With DFT-HSE06, we obtain for hydrogen interstitial close to the amorphous Al2O3/amorphous Si3N4 interface (on the a-Al2O3 side, 4.6 Å from interface 1, bonds: 1 O at charge +1, 1 Al at charge -1) (remark: one site in one model; the H stays a proton, with its electrons on the stack's own atoms) a net spin moment (charge state 0) of 1 μB, a length of the H atom's shortest bond, to O (charge state 0) of 0.984 Å, an intrinsic atomic orbital (IAO) charge of the H atom (charge state 0) of 0.35 e and a largest Hirshfeld spin of one atom, on Al (charge state 0) of 0.44 μB.
With HSE06 + one-dimensional multiphonon theory, we obtain for C on O's site next to a vacancy of O in α-quartz SiO2 in P3221 (net spin 1 μB at charge +1 and 2 μB at charge 0) (remark: the spin is unsure; a lower electronic state was found; the carrier changes its orbital on the way; from an extrapolated curve; such values missed their lab check badly, and real capture can be far faster) a direct multiphonon capture cross-section at 300 K (hole capture at charge 0) of 6.1e-20 cm², a direct multiphonon capture cross-section at 150 K (hole capture at charge 0) of 3.2e-20 cm², a direct multiphonon capture cross-section at 450 K (hole capture at charge 0) of 1.6e-19 cm², a direct multiphonon capture coefficient at 300 K (hole capture at charge 0) of 3.5e-13 cm³/s and an activation energy of the capture cross-section near 300 K (hole capture at charge 0) of 0.05 eV.
With DFT-HSE06, we obtain for a substitutional ruthenium impurity at the aluminum site (Ru_Al) in corundum (alumina) (charge -2, spin 1/2, about C1 symmetry, nucleus: O with 4 Al at 1.79 to 2.09 Å, 4.31 Å from the atom with the most spin) (remark: this charge is never the stable one) a net p spin on the atom (in its PAW sphere) of 0.001 electrons.
With DFT-PBEsol, we obtain for tungsten replacing iridium at the 60-degree (1/2)⟨110⟩ dislocation in Ir (iridium) in Fm-3m, cubic (1/2⟨110⟩(111) slip system, dislocation line along ⟨110⟩, one defect every 8.1 Å along the dislocation) (remark: the same calculation in r2SCAN missed its lab check in other metals) a binding energy to the dislocation (positive if they attract) of 0.40 eV.
Calculations on interstitial H near the interface of SiO2 on relaxed Si0.25Ge0.75(001) (1.8 Å deep in Si0.25Ge0.75 (interface 2), coordination 1 Ge + 1 Si in charge state +1, 1 Si in charge state -1) with DFT-r2SCAN (remark: one site in one model; the same calculation in HSE06 missed its lab check) yield an effective correlation energy U (charge 0) of -0.12 eV.
With PBE0-D3(BJ) on r2SCAN+rVV10 geometries, we obtain for the reaction Zn-O + H2 → Zn-H + H-O of one molecule with one Zn-O bond in a-InGaZnO4 (site: one bond selected for low TS energy, length: 2.05 Å, attacked Zn neighbours: 4 O, leaving O neighbours: 2 Ga + 2 Zn, angles to the bond at O: 99°, 113°, 126°) (remark: barely checked against measurements; a learned potential made the glass; other bonds change too; probably about 0.2 eV too low, to judge by coupled cluster on molecules; the search is unsure in glasses with a metal; reducing the cations instead may be far more favourable) a transition-state energy (relative to the free gas and the empty glass) of 0.90 eV and an activation barrier (from the molecule's lowest state beside the bond) of 1.02 eV.
Calculations on an O atom (bonded to 2 In and 2 Zn; 3.46 Å from the defect) at interstitial H (charge +1; as a hydroxyl; nearest metals Zn at 2.3 Å, Zn at 2.4 Å, Zn at 2.6 Å, Zn at 2.6 Å and Zn at 2.6 Å) in amorphous In-Zn oxide (In:Zn = 1:2) with DFT-r2SCAN (remark: such values missed their lab check; a learned potential made the glass; the sign means little, as η is near 1) yield a quadrupole coupling C_Q of ¹⁷O of -2.06 MHz and a field-gradient asymmetry η of 0.96.
With DFT-PBEsol, we obtain for the band of the bend of SH bonded to three Zn (the lower in wavenumber of 2 such; one mode per cell) at the reacting site after the step S-H* + HfCl4 → S-HfCl3* + HCl on zinc-blende ZnS(110), with one H2S for each top Zn, a third of them split into SH and H (1.2 nm² cell) (remark: not checked against measurements; the product may have lower forms; less sure, as it couples to atoms that were held) an infrared intensity (per cell, field normal to the surface) of 0.0 km/mol.